Formula  Case  Method  Remark  Mean differential reaction energy over the range from zero to this coverage [eV]
I-covered Cu(110) at a coverage of 11.2 I atoms/nm², starting from the clean surface  reaction HI(g) → I(surface) + 1/2 H2(g), 0.72 nm² surface cell  r2SCAN+rVV10  this method missed its lab check; a rebuilt layer, which a real surface needn't reach  -1.35